Computed values

formula	system	theory	remark	result
Ti in place of one Si atom in the top plane of the Si/Ti-terminated TiSi(210) surface	axes b < c < a	r2SCAN+rVV10 on rescaled rev-vdW-DF2 geometries	the same calculation in rev-vdW-DF2 missed its lab check on pure metals	reaction energy ΔE for host + Ti(s) → Ti-substituted host + Si(s) 2.80 eV; energy of segregation from the corresponding site 5.0 Å deep to this site (negative if favorable) -0.06 eV
single Nb-for-Mo substitution 1.1 Å under the terminating Si plane of tetragonal MoSi$_2$(112)	-	BEEF-vdW on rescaled rev-vdW-DF2 geometries	the same calculation in rev-vdW-DF2 missed its lab check on pure metals	reaction energy ΔE for host + Nb(s) → Nb-substituted host + Mo(s) 0.06 eV; energy of segregation from the corresponding site 5.0 Å deep to this site (negative if favorable) -0.24 eV
Hf on one top-plane Si site of the Si-terminated C49-TiSi$_2$(021) surface	axes a < c < b	BEEF-vdW on rescaled rev-vdW-DF2 geometries	the same calculation in rev-vdW-DF2 missed its lab check on pure metals; the real surface would probably be partly covered by its own adatoms; metastable, as the impurity lies lower away from the site	reaction energy ΔE for host + Hf(s) → Hf-substituted host + Si(s) 0.92 eV; energy of segregation from the corresponding site 5.4 Å deep to this site (negative if favorable) -0.42 eV
Ag in place of one Ta atom 0.9 Å below the N-terminated ε-TaN(10-11) surface	-	r2SCAN+rVV10 on rescaled rev-vdW-DF2 geometries	the same calculation in rev-vdW-DF2 missed its lab check on pure metals; a host atom moved far off its site	reaction energy ΔE for host + Ag(s) → Ag-substituted host + Ta(s) 2.84 eV; energy of segregation from the corresponding site 3.3 Å deep to this site (negative if favorable) -2.16 eV